Cl substituting for Co at the Σ5 (310)[001] symmetric tilt grain boundary in fluorite CoSi2, on a Co site at a distance of 1.2 Å from the grain boundary plane, 1 solute atom per 0.89 nm² of boundary / DFT (r2SCAN) (remark: not checked against measurements) / solute segregation energy, referenced to a substitutional site in bulk CoSi2 (negative values favour segregation) -0.74 eV